Computed values

Compound	Symmetry	Case	Method	Remark	Result	lab value
hcp Sr	P6_3/mmc	-	RPBE	-	mean density of states in a window of roughly ±0.2 eV centred on EF 1.409 states/eV per atom; average vF 2.886 10⁵ m/s	-
TaGe	P6_3/mmc	-	rSCAN	-	mean density of states in a window of roughly ±0.2 eV centred on EF 0.787 states/eV per atom; average vF 4.391 10⁵ m/s	-
NiAl4	R-3m	-	DFT (PBE)	-	mean density of states in a window of roughly ±0.2 eV centred on EF 0.387 states/eV per atom; direction-averaged Drude plasma frequency 7.750 eV; ħω_p,ab 7.591 eV; Drude plasma energy ħω_p along the c axis 8.060 eV; directionally averaged resistivity–mean free path product 8.166 10⁻¹⁶ Ω m²; in-plane ρλ product 8.522 10⁻¹⁶ Ω m²	-
Co2Ni3Cu2	R3m	-3% biaxial strain in (0001), no Poisson relaxation	AM05	-	mean density of states in a window of roughly ±0.2 eV centred on EF 0.967 states/eV per atom; spin polarization near the Fermi level -61.97 %; maximum local spin moment 1.658 μ_B	-
Ni2GeSi	Pmn2_1	under uniaxial strain of +1.5% in the [001] direction, other dimensions fixed	vdW-DF-cx	-	mean density of states in a window of roughly ±0.2 eV centred on EF 0.306 states/eV per atom	-
B2 MgY	Pm-3m	-	DFT (PBE)	-	mean density of states in a window of roughly ±0.2 eV centred on EF 1.265 states/eV per atom; average vF 2.909 10⁵ m/s; G_VRH 21.14 GPa; isotropic Young's modulus in the Voigt–Reuss–Hill (VRH) scheme 54.26 GPa; single-crystal elastic constant C11 52.86 GPa; single-crystal elastic constant C12 36.20 GPa	shear modulus 26.8 GPa (Voigt average from measured stiffnesses), C11 53.3 GPa, C12 36.4 GPa
HfZrN2	P-6m2	uniaxial strain ∥ [1-100]: -0.5%	LAK	-	mean density of states in a window of roughly ±0.2 eV centred on EF 0.259 states/eV per atom; strain energy 0.444 meV atom⁻¹; σ (uniaxial, tension positive) -2.239 GPa	-
Hf2MoNbN4	P-6m2	-	DFT-LDA	-	mean density of states in a window of roughly ±0.2 eV centred on EF 0.424 states/eV per atom	-
FeB-type LaSi	-	at p = 4 GPa	WC	-	mean density of states in a window of roughly ±0.2 eV centred on EF 0.876 states/eV per atom	-
PtSnWSe6	P3m1	at p = 0.5 GPa	DFT (PBEsol)	-	mean density of states in a window of roughly ±0.2 eV centred on EF 0.197 states/eV per atom	-
Ti3Co3Ge2Si	P-6	-2% biaxial strain in the (0001) plane	SCAN	-	mean density of states in a window of roughly ±0.2 eV centred on EF 0.588 states/eV per atom	-
TaVN2	Imm2	-	DFT (PBE)	doubtful	mean density of states in a window of roughly ±0.2 eV centred on EF 0.089 states/eV per atom	-
LiBi	P4/mmm	at p = 4 GPa	DFT (PBEsol)	doubtful	mean density of states in a window of roughly ±0.2 eV centred on EF 0.297 states/eV per atom	-
Ga3PAsBi	Imm2	at the lattice parameters of In3PAsBi	DFT (PBEsol)	doubtful	mean density of states in a window of roughly ±0.2 eV centred on EF 0.127 states/eV per atom	-
Al2Cu	P4/mmm	-	SCAN	-	mean density of states in a window of roughly ±0.2 eV centred on EF 0.282 states/eV per atom	-
Ta3Nb5	Pmmm	-	r2SCAN meta-GGA	-	mean density of states in a window of roughly ±0.2 eV centred on EF 1.385 states/eV per atom	-
Cu4PdNiSn2	Pmm2	biaxial ε∥ = -2%, (001) plane	DFT-LDA	-	mean density of states in a window of roughly ±0.2 eV centred on EF 0.380 states/eV per atom	-
TiSnSe4	-	sheet	rSCAN	doubtful	mean density of states in a window of roughly ±0.2 eV centred on EF 0.191 states/eV per atom	-
TaTi2N3	Cm	-	DFT (PBEsol)	-	mean density of states in a window of roughly ±0.2 eV centred on EF 0.711 states/eV per atom	-
In3GaP4	I-42m	at the lattice parameters of In3GaSe4	r2SCAN meta-GGA	-	mean density of states in a window of roughly ±0.2 eV centred on EF 0.896 states/eV per atom	-
Ti3AlB	Pm-3m	-	DFT (PBEsol)	-	mean density of states in a window of roughly ±0.2 eV centred on EF 0.612 states/eV per atom	-
GeBiInS4	I-4m2	-	DFT (PBEsol)	-	mean density of states in a window of roughly ±0.2 eV centred on EF 0.140 states/eV per atom	-
AgCu5Sn2	Pm	uniaxial strain ∥ [100]: +1.5%	LDA (VWN)	-	mean density of states in a window of roughly ±0.2 eV centred on EF 0.264 states/eV per atom	-
rock-salt SiC	Fm-3m	-	TPSS	-	mean density of states in a window of roughly ±0.2 eV centred on EF 0.122 states/eV per atom	-
YSbTe4	P-6m2	at p = 1.5 GPa	rev-vdW-DF2	-	mean density of states in a window of roughly ±0.2 eV centred on EF 0.570 states/eV per atom	-
In2MgPb	P6_3/mmc	-	TPSS	doubtful: the k-mesh, or the interpolation on it, may be too coarse	mean density of states in a window of roughly ±0.2 eV centred on EF 0.403 states/eV per atom	-
SnCdSeTe	Cm	-	DFT (PBEsol)	-	mean density of states in a window of roughly ±0.2 eV centred on EF 0.141 states/eV per atom	-
Nb2Mo3Co3	Amm2	-	DFT (PBE)	-	mean density of states in a window of roughly ±0.2 eV centred on EF 1.270 states/eV per atom	-
rock-salt ScS	Fm-3m	-0.75% biaxial strain in the (110) plane	DFT (PBEsol)	-	mean density of states in a window of roughly ±0.2 eV centred on EF 0.500 states/eV per atom; average vF 7.537 10⁵ m/s; strain energy 1.197 meV atom⁻¹; average in-plane stress (tensile positive) -1.481 GPa	-
AuSn2Sb2	Aea2	-	PBEsol+D3(BJ)	doubtful	mean density of states in a window of roughly ±0.2 eV centred on EF 0.482 states/eV per atom	-
GaVS4	Cmmm	at p = 2.5 GPa	RPBE	doubtful	mean density of states in a window of roughly ±0.2 eV centred on EF 0.390 states/eV per atom	-
Ti2W2CoCu3	I4mm	-	r2SCAN meta-GGA	-	mean density of states in a window of roughly ±0.2 eV centred on EF 0.769 states/eV per atom	-